{"formula": "Ta4Mo", "sg": "C2/m", "xc": "HSE06", "remark": "doubtful: it includes the strain energy of another functional's geometry", "ΔH_f [eV per atom]": -0.1}
{"formula": "orthorhombic Ba₂Cd₃Ge₄Zn", "sg": "No. 21", "xc": "vdW-DF3-opt1", "ΔH_f [eV per atom]": -0.4}
{"formula": "tetragonal AsCsSr", "sg": "No. 129", "xc": "optB88-vdW", "ΔH_f [eV per atom]": -0.9}
{"formula": "orthorhombic SSb₃Sc₄", "sg": "No. 65", "xc": "r²SCAN+SOC", "ΔH_f [eV per atom]": -1.3}